Simulation summary

Calculations on an ultrathin sheet of Hf1 Pb1 Se2 Te2 with GGA-PBE yield a mean distance to the closest neighbouring atom of 2.766 Å, a thickness between the outermost atoms of 3.622 Å, an a of 3.827 Å, a lattice parameter b of 7.346 Å and a mean distance between the lead site and the 6 closest atoms of 3.122 Å.
Calculations on the lead magnesium sulfide PbMg₃S₄ (R3m, No. 160) (with the lattice vectors of PbCd₃S₄) with GGA-PBEsol yield a mean distance to the closest neighbouring atom of 2.550 Å and a mean distance between the magnesium site and the 4 closest atoms of 2.519 Å.
With r²SCAN, we obtain for the hafnium zirconium titanium oxide Hf₂ZrTiO₈ (Cm, No. 8) (-3% (010) biaxial strain, out-of-plane dimension fixed) a mean distance to the closest neighbouring atom of 1.962 Å, a shortest Ti–neighbor distance in the first coordination shell of 1.878 Å and a longest Ti–X distance (X = first-shell neighbor) of 2.003 Å.
With GGA-PBE, we obtain for O8 Si1 Sn3 (C2/m, No. 12) (with the lattice vectors of Ge₃SiO₈) a mean distance to the closest neighbouring atom of 1.822 Å and a mean distance between the tin site and the 6 closest atoms of 1.974 Å.
Calculations on an ultrathin sheet of aluminium chloride (+2% in-plane biaxial strain) with r²SCAN yield a mean distance to the closest neighbouring atom of 2.338 Å, a thickness between the outermost atoms of 2.635 Å, a shortest Cl–neighbor distance in the first coordination shell of 2.338 Å and a longest Cl–X distance (X = first-shell neighbor) of 2.338 Å.
With r²SCAN, we obtain for scandium fluoride (R-3c, No. 167) (with the lattice vectors of InF₃) a mean distance to the closest neighbouring atom of 2.029 Å and a mean distance between the scandium site and the 6 closest atoms of 2.029 Å.
With rev-vdW-DF2, we obtain for the tungsten molybdenum oxide WMoO₆ (P2₁/m, No. 11) (uniaxial [010] strain of -2.4%, laterally clamped) a mean distance to the closest neighbouring atom of 1.780 Å, a shortest W–neighbor distance in the first coordination shell of 1.708 Å and a longest W–X distance (X = first-shell neighbor) of 2.043 Å.
With GGA-PBEsol, we obtain for Co3Pt2Cu3 (P4mm) (-3% biaxial strain in the (001) plane, other dimensions held) a mean distance to the closest neighbouring atom of 2.470 Å, a shortest Co–neighbor distance in the first coordination shell of 2.421 Å and a longest Co–X distance (X = first-shell neighbor) of 2.616 Å.
With GGA-PBE, we obtain for wurtzite gallium nitride (P6₃mc, No. 186) (+2.4% (11-20) biaxial strain, out-of-plane dimension fixed) a mean distance to the closest neighbouring atom of 1.992 Å, a shortest Ga–neighbor distance in the first coordination shell of 1.992 Å and a longest Ga–X distance (X = first-shell neighbor) of 2.017 Å.
With GGA-PBEsol, we obtain for rutile GeO2 (P42/mnm) (+2% uniaxial strain along [100], other dimensions held) a mean distance to the closest neighbouring atom of 1.890 Å, a shortest O–neighbor distance in the first coordination shell of 1.890 Å and a longest O–X distance (X = first-shell neighbor) of 1.942 Å.
Calculations on TaSnTe4 (P-6m2) (+1.5% shear strain between [11-20] and [0001]) with rev-vdW-DF2 yield a mean distance to the closest neighbouring atom of 2.944 Å, a shortest Ta–neighbor distance in the first coordination shell of 2.810 Å and a longest Ta–X distance (X = first-shell neighbor) of 2.813 Å.
Calculations on wurtzite AlP (P63mc) (+3% uniaxial strain along [11-20], other dimensions held) with GGA-PBEsol yield a mean distance to the closest neighbouring atom of 2.383 Å, a shortest P–neighbor distance in the first coordination shell of 2.383 Å and a longest P–X distance (X = first-shell neighbor) of 2.399 Å.
With GGA-PBE, we obtain for Mn2NiZnAl4 (Pmmm) (-4.5% biaxial strain in the (001) plane, other dimensions held) a mean distance to the closest neighbouring atom of 2.522 Å, a shortest Mn–neighbor distance in the first coordination shell of 2.501 Å and a longest Mn–X distance (X = first-shell neighbor) of 2.682 Å.
With r²SCAN, we obtain for Sr2HfPbO6 (Fm-3m) (on the lattice of Sr2TiPbO6) a mean distance to the closest neighbouring atom of 2.182 Å and a mean distance between the hafnium site and the 6 closest atoms of 1.998 Å.
With GGA-PBEsol, we obtain for A15 vanadium-gallium (Pm-3n, No. 223) (strained +1.12% in shear between [110] and [001]) a mean distance to the closest neighbouring atom of 2.431 Å, a shortest V–neighbor distance in the first coordination shell of 2.361 Å and a longest V–X distance (X = first-shell neighbor) of 2.923 Å.
With LDA, we obtain for Ge4 Si3 Sn1 (R3m, No. 160) (-3.6% (10-10) biaxial strain, out-of-plane dimension fixed) a mean distance to the closest neighbouring atom of 2.343 Å, a shortest Si–neighbor distance in the first coordination shell of 2.301 Å and a longest Si–X distance (X = first-shell neighbor) of 2.380 Å.